Simulation summary

PET-OMAD, Reuss's bound at 300 K (on a structure that the potential relaxed and DFT didn't) predicts that KInTe2 (I4/mcm, tetragonal) has a Reuss bulk modulus at 300 K by a learned potential of 17 GPa.
DFT-PBE gives Mg2Pt2Sn (P3m1) a density of 9.60 g/cm³, a cohesive energy of 4.17 eV/atom and a states at Fermi level of 0.43 per eV per atom.
DFT-HSE06 gives Mg2AlSbN4 (Pc) a calculated least direct gap of 3.41 eV.
r2SCAN+U+rVV10 gives SrCrCl4 (I4/mcm, tetragonal) a formation energy of -2.08 eV per atom.
r2SCAN+rVV10 gives CsTlPb2F6 (R3, rhombohedral) a bulk modulus of 33 GPa.
DFT-r2SCAN predicts that Hf2GeO6 (C2/c) has a volume of 10.7 Å³ per atom.
r2SCAN+rVV10 gives La3O3TeI (P4/nmm, tetragonal) a density of 6.31 g/cm³, an energy above competing phases of 0 meV/atom and a cohesive energy of 6.40 eV/atom.
DFT-PBE predicts that Ta4WNi2Os (Pmma, orthorhombic) has a magnetic moment of 0.00 μB per atom.
DFT-PBE gives Zr2Si (I4/mcm) a bulk modulus of 127 GPa.
DFT-r2SCAN gives ordered Ba0.6Sr0.4F2 (R-3m, rhombohedral) a volume of 18.4 Å³ per atom.
DFT-r2SCAN gives YCuGa (Pnma) a bulk modulus of 88 GPa.
DFT-HSE06 predicts that CaHfF6 (Fm-3m) has a formation energy of -4.05 eV per atom.